Simulation summary

orthorhombic TiMnGe (space group Pnma)
functional: r2SCAN
enthalpy of formation: -0.55 eV atom⁻¹